compound; system; functional; remark; result
an extra W atom in amorphous HfO2; charge +1, Fermi level at mid-gap, mean over cells' lowest sites; r²SCAN; "not checked against measurements; a learned potential made the glass; an electronic state is unsure; the glass settled further in some cells"; "solution energy with respect to elemental bulk W 3.61 eV; E_sol vs. isolated W atom -4.32 eV"
hydroxylated monoclinic HfO2(-111), with 2.3 terminal OH and 2.3 bridging OH per nm²; "surface Hf atom (bonded to 6 O, and to F of the adsorbate; 1.6 Å below the adsorbate-free surface's top heavy atom) beside intact adsorbed SiMe3F, coverage 0.76 per nm²"; r2SCAN on r2SCAN+rVV10 geometries; at best metastable, as a reacted form is lower; "Hf Bader charge (ground state) 2.69 e; Bader atomic charge q(Hf) in the core-hole final state, hole charge counted 2.84 e"